Simulation summary

Crystal	Symmetry	System	Method	Remark	Result	observed
Sn3Si3C2	P3m1	-	WC	doubtful: it includes the strain energy of another functional's geometry	E<sub>form</sub> 0.2 eV/atom	-
GaAl<sub>3</sub>O<sub>6</sub>	R32, No. 155	-	r²SCAN	doubtful: it includes the strain energy of another functional's geometry	E<sub>form</sub> -3.0 eV/atom	-
PtMoSe<sub>3</sub>Te	P3m1, No. 156	-	LDA (VWN)	-	DOS at the Fermi level 0.446 states/eV per atom	-
rutile ZnF<sub>2</sub>	P4<sub>2</sub>/mnm, No. 136	+1.5% strain applied along the [001] axis	GW (G0W0 from PBE)	-	calculated energy gap 6.8 eV	unstrained ZnF2 (P42/mnm): band gap 7.0 eV
W2Se3Te	P3m1	-	GW (G0W0 from PBE)	doubtful	calculated energy gap 0.6 eV	-
VSi	Cmmm, No. 65	-	PBE+D2	-	density of states N(E) averaged over approximately E<sub>F</sub> ± 0.4 eV 0.735 states/eV per atom	-
VCrCSi	R3m, No. 160	-	PET-OMat-S (machine-learned potential)	-	V/N 11 Å^3/atom	-
Pt<sub>3</sub>PdGe<sub>2</sub>Si<sub>2</sub>	Pm, No. 6	8 GPa	revTPSS	-	density of states N(E) averaged over approximately E<sub>F</sub> ± 0.2 eV 0.244 states/eV per atom	-